Simulation summary

Formula  Space group  Theory  Volume per atom [Å³/atom]
Fe2Al2Sb2O9  Pbam, no. 55  r2SCAN+U  13